Calculated properties

amorphous HfO2 bearing 6.7 fluorine atoms per square nanometer, reaction Ru(tmm)(CO)3 → Ru(tmm)(CO)2* + CO (Ru(tmm)(CO)3 = tricarbonyl(trimethylenemethane)ruthenium) at a full inhibitor layer of aniline (bound by aniline → aniline*; 3.3 per nm²), surface cell area 1.19 nm² by HSE06-D3(BJ)//r2SCAN+rVV10 (remark: not checked against measurements; one patch of a glass that a learned potential made; the slab has a lower form) -> reaction energy (from the separated reactants to the adsorbed products) 1.31 eV, reaction energy (from the separated reactants to the separated products) 1.47 eV